Zr(NEtMe)4 adsorbed on W(110), with half a layer of O in threefold hollows (2×1), intact molecule, surface coverage 0.59 nm^-2
functional: rev-vdW-DF2
remark: at best metastable, as a reacted form is lower in r2SCAN+rVV10
shortest bond length between an Zr atom of the adsorbate and an O atom of the surface: 2.31 Å